DFT results

PET-MAD-S 1.6 (machine-learned potential) predicts that monoclinic Ti₂VMoN₄ (#8) (+3.6% isotropic strain within the (010) plane) has an atomic volume of 9.8 Å³/atom.